Computed values

Al5AsSb4 [R3m], at 2 GPa | AM05 | computed minimum direct band gap 0.559 eV
In3SeS [P2/m] | HSE06 | average volume per atom 26.2 A^3/atom